Calculated properties

## V_O defect in the interface region of SiO₂ on Si(110), 2.6 Å into the amorphous SiO2 from interface 1, total charge 0, reaction: Si-Si + a free H atom → Si• + H-Si, or a bridge of H
r2SCAN + harmonic transition-state theory results
remark: one path at one site in one model; only H's modes are counted, with one too many at the saddle; no tunnelling; not checked against measurements
deuterium kinetic isotope effect (k_H/k_D) on the forward rate constant at 125 °C: 0.5
deuterium kinetic isotope effect (k_H/k_D) on the forward rate constant at 400 °C: 0.8
k_r,H/k_r,D at 125 °C: 1.5
k_r,H/k_r,D at 400 °C: 1.2

## near-interface oxygen vacancy in the a-Al₂O₃/ZnO(112̄0) stack, 5.3 Å into the amorphous Al2O3 from interface 1, total charge 0, reaction: the O vacancy + H2 → 2 H on its cations
r2SCAN + harmonic transition-state theory results
remark: one path at one site in one model; only H's modes are counted; no tunnelling; not checked against measurements
deuterium kinetic isotope effect (k_H/k_D) on the forward rate constant at 125 °C: 3.2
deuterium kinetic isotope effect (k_H/k_D) on the forward rate constant at 400 °C: 2.5
k_r,H/k_r,D at 125 °C: 2.0
k_r,H/k_r,D at 400 °C: 1.6

## dangling bond on a silicon atom with two Si and one O nearest neighbors, in the vicinity of the HfO₂/Si(001) interface, 0.4 Å into the Si from interface 1, the upper (001) face of Si against HfO2, total charge 0, reaction: Si-H + H′2 → Si-H′ + HH′
r2SCAN + harmonic transition-state theory results
remark: one path at one site in one model; only H's modes are counted; no tunnelling; the same calculation in HSE06 missed its lab check
deuterium kinetic isotope effect (k_H/k_D) on the forward rate constant at 125 °C: 2.3
deuterium kinetic isotope effect (k_H/k_D) on the forward rate constant at 400 °C: 2.1